First-principles data

With r2SCAN+U, we obtain for FeNd3O6 in Cmc2_1, orthorhombic (remark: without scattering by spins) a lattice thermal conductivity along the a axis at 600 K from the Boltzmann transport equation with r2SCAN+U of 2.23 W/m·K, a lattice thermal conductivity along the b axis at 600 K (BTE, r2SCAN+U) of 2.00 W/m·K, a r²SCAN+U Boltzmann transport lattice thermal conductivity κ_lat along [001] at 600 K of 2.87 W/m·K, a largest principal value of the r2SCAN+U BTE lattice thermal conductivity tensor at 600 K of 2.87 W/m·K and an average κ_L at 600 K without isotope scattering (r2SCAN+U, phonon BTE) of 2.37 W/m·K.